formula & theory & remark & result & experimental value \\
\hline
CaSnO3/SrSn0.5Hf0.5O3 heterostructure (substrate: SrSn0.5Hf0.5O3(001)) & a dielectric-dependent hybrid+SOC & this method failed a lab check: barrier for electrons & electron barrier from the first layer into the second 2.284 eV & - \\
Fd-3m MgCu2(111) on R-3m GeSb2Te4(0001) & r2SCAN+rVV10 & this method failed a lab check: work of separation & work of separation 1.10 J/m² & - \\
Co (0001) on ZrO$_2$ (001) (baddeleyite type) & r2SCAN+rVV10 & this method failed a lab check: a work of adhesion's change between two substrates & work of separation 1.58 J/m²; work of adhesion (at most twice the metal's surface energy) 1.58 J/m²; contact angle 112 degrees & Co on ZrO2: work of adhesion = 0.95 J/m² (liquid metal) \\
Ni (111) on tugarinovite-type MoO$_2$ (010) & r2SCAN+rVV10 & this method failed its lab check & work of separation 1.88 J/m²; work of adhesion (at most twice the metal's surface energy) 1.88 J/m²; contact angle 104 degrees & - \\
1L-ZrS$_2$/1L-PtSe$_2$ & HSE06 with r2SCAN's spin-orbit shift & - & theoretical lower sheet's gap 1.741 eV; theoretical upper sheet's gap 1.981 eV & - \\
hexagonal LaBr$_3$ (10-10) deposited on trigonal Cs$_2$PtC$_2$ (10-10) & r2SCAN+rVV10 with HSE06 band edges & - & valence offset (film less substrate) -3.62 eV; conduction offset (film less substrate) -0.73 eV & - \\
AgMg(110) on NiSi2(111) (fluorite structure) & r2SCAN+rVV10 & - & work of separation 2.01 J/m²; work of adhesion (at most twice the metal's surface energy) 2.01 J/m²; contact angle 33 degrees; spacing 2.15 Å & - \\
zircon-type HfSiO$_4$ (100) deposited on zircon-type ZrSiO$_4$ (100) & r2SCAN+rVV10 with HSE06 band edges & - & valence offset (film less substrate) -0.09 eV; conduction offset (film less substrate) 0.71 eV & - \\
P4/mmm CoPt(001) on F-43m TiPtGe(100) & r2SCAN+rVV10 & - & shortest distance across 2.52 Å; interface dipole 0.90 eV & - \\
hexagonal TaB$_2$ (0001)/L10 MnPt (110) & r2SCAN+rVV10 & - & work of separation 5.06 J/m²; shortest distance across 2.66 Å; contact potential 0.33 eV & - \\
crystalline MoV on amorphous HfSiO4 & r2SCAN with HSE06 band edges & a learned potential made the glass; doubtful & hole barrier 4.586 eV & - \\
CsCl-type YbIn (110)/cubic GaN (110) & r2SCAN+rVV10 & this method failed a lab check: work of separation & work of separation 2.01 J/m² & - \\
bct Pa (110) deposited on trigonal CaZn$_2$As$_2$ (0001) & r2SCAN+rVV10 with HSE06 band edges & this method failed a lab check: a barrier's change between two metals on one substrate & electron barrier 0.60 eV; hole barrier 0.61 eV & - \\
crystalline Mo3Pb on amorphous HfSiO4 with 7 O/nm² between them & r2SCAN meta-GGA & a learned potential made the glass & work function of the parted electrode 4.317 eV; unrelaxed work of separation 1.079 J/m² & - \\
orthorhombic PbO (100)/tetragonal Sr$_4$As$_2$O (101) & r2SCAN+rVV10 & - & work of separation 0.50 J/m²; shortest distance across 2.79 Å; interface dipole 0.45 eV & - \\
cubic BP (111)B/hexagonal InN (11-20) & r2SCAN+rVV10 & - & work of separation 2.22 J/m²; shortest distance across 1.34 Å; interface dipole 0.26 eV & - \\
BaTa gate on a-Al$_2$O$_3$ & r2SCAN meta-GGA & a learned potential made the glass; this method failed a lab check: effective work function on HfO₂ & effective work function 3.258 eV & - \\
cubic Laves phase YNi$_2$ (100)/tetragonal Zr$_3$GeO$_8$ (001) & r2SCAN+rVV10 & - & shortest distance across 1.88 Å; interface dipole -0.77 eV & - \\
GaN–a-Ti$_{0.6}$Tb$_{0.4}$O$_{1.8}$ interface & dielectric-dependent PBE0 & a learned potential made the glass; 4f levels left out & theoretical insulator gap 5.146 eV & - \\
1L-TeO$_2$/1L-ZrNI & HSE06 with r2SCAN's spin-orbit shift & - & theoretical lower sheet's gap 1.168 eV; theoretical upper sheet's gap 3.665 eV & - \\
Ga0.625Al0.375N/Al0.8125In0.1875N heterostructure (substrate: Al0.8125In0.1875N(0001)) & HSE06+SOC & - & electron barrier from the first layer into the second -0.106 eV; theoretical first layer's gap 3.871 eV & - \\
crystalline NbZrN$_2$ gate on a-Al$_2$O$_3$, interfacial oxygen 2 nm⁻² & r2SCAN with HSE06 band edges & a learned potential made the glass; doubtful & hole barrier 3.849 eV & - \\
monoclinic ZrSe$_3$ (001) deposited on cubic ScNiBi (110) & r2SCAN+rVV10 with HSE06 band edges & - & valence offset (film less substrate) -1.11 eV; conduction offset (film less substrate) -0.37 eV & - \\
ferroelectric orthorhombic ZrO$_2$ (110)/cubic RuAl (110) & r2SCAN+rVV10 & this method missed its lab check & electronic permittivity of the film along the normal 5.12 & - \\